Computed values

Q: What does vdW-DF-C09 give for Ba3SrNb2O9 (P-3m1) (remark: doubtful: the result may have an error that comes from the set-up or the analysis)?
A: The effective mass of electrons is 0.74 m₀.

Q: What does DD-RSH-CAM give for In2Al5P2As5 (Cm)?
A: The theoretical widest band gap in the vicinity of the Fermi level is 1.777 eV and the theoretical HOMO-LUMO energy gap ΔEHL is 1.777 eV.

Q: What does r2SCAN give for a neutral V_Ca center in BiCuCaBaO5 (P4mm) (36-atom host supercell)?
A: The average outward relaxation of the first-neighbor shell around the defect is 0.242 angstrom and the maximum change in position of a host atom is 0.330 angstrom.

Task: estimate the BLYP result for the (001) surface of Rh2B (Pnnm) (9.4 Å film).
Answer: near-Fermi-level density of states (DOS, window half-width ≈ 0.2 eV) 1.078 states/eV per atom

Q: What does PBEsol+DMFT give for Cr3Pt3Au2 (Cmmm) (remark: not the ground state)?
A: The maximum long-time d-shell magnetic moment in the paramagnetic phase is 4.112 μB and the largest instantaneous d-shell moment m_inst is 4.233 μB.

Task: estimate the HSE06 result for the (100) face of ZnCuSrGe2 (P4/nmm) (t_film = 8.6 Å).
Answer: work function Φ 3.83 eV

Task: estimate the r2SCAN result for the (110) surface of Sr4ZnIn (P4/mmm) (8.4 Å film).
Answer: mean nearest-neighbour (NN) spacing 3.384 angstrom, z_max − z_min of the slab's atomic positions 5.836 angstrom and minimum nearest-neighbour distance 3.243 angstrom

Task: estimate the rev-vdW-DF2 result for La2RuSi (R3m) (remark: doubtful: the average over energy may be far from the value at the Fermi level itself, and can even change the other way).
Answer: near-Fermi-level density of states (DOS, window half-width ≈ 0.4 eV) 1.032 states/eV per atom

Q: What does r²SCAN+D3(BJ) give for In2TeSe (Cm) (remark: doubtful: it relaxed to a cell whose proportions differ from the given one's by over 8%)?
A: The hole effective mass (harmonic mean over directions) is 0.274 m₀.

Q: What does r²SCAN+SOC give for the (110) surface of Hf3SiN (Cmcm) (6.4 Å film)?
A: The near-Fermi-level density of states (DOS, window half-width ≈ 0.2 eV) is 0.659 states/eV per atom.

Q: What does r2SCAN give for the (11-20) face of AlScN2 (P3m1) (t_film = 8.3 Å)?
A: The theoretical E_gap is 2.73 eV.

Q: What does r²SCAN+SOC give for GeSi3C (R-3m)?
A: The near-Fermi-level density of states (DOS, window half-width ≈ 0.2 eV) is 0.045 states/eV per atom.

Task: estimate the rVV10 result for a neutral V_S center (site 5 of 6) in Sn3TiS6Te2 (P3m1) (36-atom host supercell, chemical potentials taken from the elemental phases).
Answer: E_f 1.32 eV

Q: What does HSE06 give for an In_Al center (site 2 of 4) in kyanite (Al2SiO5) (on 1 of 8 sublattice sites)?
A: The lattice parameter a is 5.660 angstrom, the lattice constant b is 7.210 angstrom, the length of lattice vector c is 7.946 angstrom, the average distance from the impurity site to the 6 nearest atoms is 2.107 angstrom and the ΔV_atom/V_atom is 4.044 %.

Q: What does WC give for a Fe_Ni center (site 2 of 4) in Ni7Pd3 (P-6m2) (with 14.3% iron)?
A: The near-Fermi-level density of states (DOS, window half-width ≈ 0.4 eV) is 1.445 states/eV per atom, the degree of spin polarisation around EF is -57.10 %, the net spin magnetic moment per cell is 7.422 μB and the maximum local spin moment is 2.618 μB.

Task: estimate the AM05 result for Sb substituting for Se in wurtzite MgSe (P63mc) (1 in 24).
Answer: net spin magnetic moment per cell 0.997 μB and maximum local spin moment 0.256 μB

Q: What does HISS give for a neutral Pd-on-Y antisite (next to 6 In, 1 Pd and 7 Rh) in Y2Rh3PdIn2 (P3m1) (32-atom cell)?
A: The near-Fermi-level density of states (DOS, window half-width ≈ 0.4 eV) is 0.402 states/eV per atom.

Q: What does r²SCAN+rVV10 give for a Fe_Pt center in AlCuPtIr (F-43m) (on 1 of 8 sublattice sites)?
A: The near-Fermi-level density of states (DOS, window half-width ≈ 0.4 eV) is 0.354 states/eV per atom, the degree of spin polarisation around EF is -19.15 %, the net spin magnetic moment per cell is 3.896 μB and the maximum local spin moment is 3.182 μB.

Q: What does MGGAC give for YZn4Ga2 (Cmmm)?
A: The theoretical E_gap is 0.00 eV.

Q: What does r2SCAN give for Ta5Nb4Pd (P4/mmm)?
A: The near-Fermi-level density of states (DOS, window half-width ≈ 0.4 eV) is 1.072 states/eV per atom.

Q: What does r2SCAN give for the (110) face of Mo5NbTa4 (P4/mmm) (t_film = 9.0 Å)?
A: The work function Φ is 4.62 eV.

Q: What does PBEsol+DMFT give for a neutral V_Mn center in MnHf5Sb2 (C2/c) (32-atom host supercell)?
A: The maximum long-time d-shell magnetic moment in the paramagnetic phase is 0.423 μB and the largest instantaneous d-shell moment m_inst is 2.039 μB.

Q: What does HSE06 give for a Cr_Si center (9-fold site) in Nb5Si3 (Fmmm) (on 1 of 12 sublattice sites)?
A: The energy of substitution is 4.55 eV.

Task: estimate the HISS result for a (110)-oriented film of FeSi (~14 Å thick, outermost Fe replaced by Ru).
Answer: work function Φ 5.05 eV